DFT results

[r2SCAN shifted to the HSE06 gap] CeYO2Te (I4mm): refractive index in the long-wavelength limit = 2.33, high-frequency relative permittivity = 5.44, real part of the complex refractive index at 589 nm = 2.44, birefringence Δn at long wavelengths = 0.144, birefringence (λ = 589 nm) = 0.171, E_onset (direct absorption, α = 1/μm) = 2.65 eV
[r²SCAN] Ca3IrIn3Sn2 (P-62m): DOS at E_F = 0.68 per eV per atom
[r²SCAN] HfVSi (Pnma): real dielectric function ε_1(633 nm) = 2.8, ε_2 at 633 nm = 21
[r²SCAN] CaSc4Ir5 (P4/mmm): ρ × λ (worst axis) = 17.9 ×10⁻¹⁶ Ω m²
[r²SCAN] Sc8RhIn3 (P63mc): ε″ (interband, 3 eV) = 11, ε″ (interband, 5 eV) = 7.5
[r²SCAN] NbRhAuZn (P4mm): EFG V_zz (Nb) = 2.05 ×10²¹ V/m², EFG asymmetry parameter η at the Nb site = 0.00, abs(C_Q) for Nb = 15.9 MHz, Nb NQR frequency ν_NQR (highest line) = 2.64 MHz, EFG V_zz (Rh) = 2.37 ×10²¹ V/m², EFG asymmetry parameter η at the Rh site = 0.00
[r2SCAN+rVV10] FrYbMnSe3 (Cmcm) (remark: One compound that might be among its lowest competing phases, FrYb3Se5 (structure by analogy, space group Pnma, with 36 atoms in its primitive cell), went uncalculated, so the energy above the hull may be too low): distance to the convex hull = 0.0 meV per atom
[r²SCAN] La2Zn5Si3 (P4mm): distance between nearest silicon atoms = 2.37 Å, shortest Zn–Si bond length = 2.44 Å, distance between nearest zinc atoms = 2.51 Å, shortest La–Si bond length = 3.23 Å
[r²SCAN] Sr2MgWN4 (Pmmn): distance to the convex hull = 40 meV per atom, cohesive energy = 5.16 eV per atom, ρ_calc = 5.61 g/cm^3, energy of formation including the spin-orbit interaction = -1.102 eV per atom
[r2SCAN+rVV10] C11H17N5O (P-1): splitting of the top two valence bands = 0.12 eV
[r²SCAN] Ba2Au7Sb (P-4m2): reflectance at 450 nm = 48 %, reflectance at 550 nm = 52 %, reflectance at 633 nm = 57 %, reflectance at 650 nm = 57 %
[r²SCAN] Sm2BiO2 (I4/mmm): N_5d(E_F) of Sm in states/(eV·Sm atom) = 0.058, N_6s(E_F) of Bi in states/(eV·Bi atom) = 0.014, N_6p(E_F) of Bi in states/(eV·Bi atom) = 0.47, N_2p(E_F) of O in states/(eV·O atom) = 0.013
[r2SCAN+rVV10] Cs3ErY2S6 (C2/m): m_e* = 0.48 m_0
[r²SCAN] Ti2Rh9Cu (P4/mmm): ρ × λ (worst axis) = 12.2 ×10⁻¹⁶ Ω m²
[r2SCAN+U] Li2NpSnBr8 (P-1): μ_0M_s = 0.089 T
[r²SCAN] Sc6IrTe2 (P-62m): average Sc Bader charge = 1.27 e, average Ir Bader charge = -3.77 e, average Te Bader charge = -1.92 e